Calculated properties

We ran SevenNet-0 (machine-learned potential) on CuInSn (space group R3m) (remark: without LO-TO splitting) and found that its maximum zone-center phonon frequency (no LO-TO splitting) is 146 1/cm.
When Ag₃P₁₁ (space group Cm) (-1% biaxial strain in the (100) plane) is calculated with r²SCANh, the photon energy at which the absorption coefficient reaches 10 μm⁻¹ is 2.390 eV, the reflectance at 589 nm is 34.41 %, the RI at 589 nm is 3.832, the imaginary refractive index (589 nm) is 0.152, the RI at 193 nm is 1.940 and the imaginary refractive index (193 nm) is 2.345.
We ran PET-OMat-S (machine-learned potential) on Y₂Ir₄InGe₃ (space group P4̄m2) and found that its bulk modulus is 144 GPa.
We ran GGA-PBEsol on RhZn2Ga (space group P21/m) (-0.5% biaxial strain in the (001) plane) and found that its cell volume per atom is 13.8 Å^3/atom.
We ran r2SCAN meta-GGA on double perovskite NaLa₂TaO₆ (+0.8% biaxial strain in the (100) plane) and found that its maximum distance from La to its first-shell neighbors is 2.848 Å and its strain perpendicular to the (100) plane is -0.565 %.
We ran vdW-DF2 on Sc₂SSe₂ (space group R3m) and found that its bulk modulus is 32 GPa.
When ZnSbP (space group P3m1) is calculated with rVV10, the cell volume per atom is 21.5 Å^3/atom.
When C7H5IO2 (space group P21) (at 3 GPa) is calculated with DFT-LDA, the reciprocal of the direction-averaged inverse hole effective mass is 1.260 m_0.